With PBE0-D3(BJ), we obtain for gaseous Pb(NEt2)4 a central-atom-to-ligand Pb-N distance of 2.153 Å, an IAO atomic charge at the Pb center of 1.21 e and an atoms-in-molecules (AIM) charge of the central Pb atom of 1.68 e.